Computed values

Crystal & Space group & Theory & Remark & Hole effective mass (harmonic mean over directions) [m_0] \\
\hline
K2AgLiTeSe & I212121 & DFT (PBEsol) & doubtful & 0.417 \\